- Zn₈HgCdSe₆Te₄ (space group C2, no. 5): r2SCAN orientationally averaged effective hole mass (harmonic average) 0.244 m_0, alloy formation enthalpy from the Imm2 parent compounds CdZn₄Se₃Te₂ and HgZn₄Se₃Te₂ -0.150 meV/atom
- Al₅Sc₃Y₁₆O₃₆ (space group P1, no. 1): r2SCAN (remark: doubtful) orientationally averaged effective hole mass (harmonic average) 4.746 m_0
- GaIn₃Se₃S (space group Pm, no. 6), nanosheet, 1 ML: r2SCAN+D3(BJ) orientationally averaged effective hole mass (harmonic average) 3.741 m_0
- SrBa₅O₆ (space group C2/m, no. 12): PBEsol orientationally averaged effective hole mass (harmonic average) 0.985 m_0
- Zn3BPO7 (space group Cm): PBEsol (remark: doubtful) orientationally averaged effective hole mass (harmonic average) 1.725 m_0
- PdRb₂F₃Br (space group Amm2, no. 38): PBEsol (remark: doubtful) orientationally averaged effective hole mass (harmonic average) 2.458 m_0
- Ba2SrS3 (space group P-3m1): PBEsol orientationally averaged effective hole mass (harmonic average) 0.540 m_0, Hill shear modulus 28.09 GPa, isotropic Young's modulus in the Voigt–Reuss–Hill (VRH) scheme 70.61 GPa, elastic modulus C11 82.71 GPa, elastic modulus C12 26.56 GPa
- Fe₄Sb₄SeS₃ (space group P1, no. 1): MS-PBEl (remark: doubtful) orientationally averaged effective hole mass (harmonic average) 0.982 m_0
- β-Mg₂P₂O₇: r2SCAN orientationally averaged effective hole mass (harmonic average) 2.206 m_0, Hill shear modulus 73.21 GPa, isotropic Young's modulus in the Voigt–Reuss–Hill (VRH) scheme 185.6 GPa, Hill-averaged Poisson ratio 0.268, longitudinal wave speed cL in a polycrystal 8.524 km s⁻¹, polycrystalline shear wave velocity 4.800 km s⁻¹
- Mg₆Te₅Se (space group C2/m, no. 12): HSE06 (remark: doubtful) orientationally averaged effective hole mass (harmonic average) 0.534 m_0
- MoTe₂ (space group P6̄m2, no. 187): revTPSS orientationally averaged effective hole mass (harmonic average) 0.878 m_0
- IrSbTe (space group Pca21): PBEsol (remark: doubtful) orientationally averaged effective hole mass (harmonic average) 0.280 m_0